When Hf₂Si (P6̄2m, No. 189) is calculated with PBEsol, the volume is 18.5 Å³/atom.
When V₃PO₇ (R3m, No. 160) (all spins aligned parallel) is calculated with LDA+U, the net moment is 0.55 μB/atom.
We ran r2SCAN on Hf₄MgN₂Te (P6̄m2, No. 187) and found that its density is 10.86 g/cm³, its mean distance to the nearest neighbour is 2.452 Å, its lattice constant a is 3.351 Å, its lattice constant c is 14.06 Å and its mean distance from the Te site to its 6 nearest neighbours is 2.902 Å.
When Sr3Bi2O8 (R-3m) is calculated with PBEsol (remark: doubtful), the mean electronic relative permittivity is 4.673 and the long-wavelength refractive index (mean over directions) is 2.162.